Computed values

rock-salt MgO with 2 Y on Mg sites and 1 Mg vacancy in a 16-formula-unit supercell, lowest-energy configuration found, zero stress, space group C2, pseudocubic axes with a ≤ b ≤ c
functional: DFT (PBEsol)
remark: not checked against measurements
lattice constant a: 4.286 Å
lattice constant b: 4.324 Å
lattice constant c: 4.324 Å
volume per formula unit: 20.04 Å³
largest deviation of a cell angle from 90°: 0.4 degrees

(111)-oriented CoSi₂ with a bare surface ending in the atomic planes Si, Co, Si, Sn atom (in Cl2Sn; bonded to 2 Cl, and to Co of the surface) of reacted SnCl4 (split into Cl2Sn (on Co and Si) and 2 × Cl (on Co and Si)), surface concentration Γ = 0.91 nm⁻²
functional: r2SCAN ΔSCF on r2SCAN+rVV10 geometries
remark: its lab check passed, but had no case like this; its calibration, in a metal, may not carry over; other products may be lower
core-level Sn 3d5/2 binding energy (from the Fermi level, calibrated to one measured line): 485.90 eV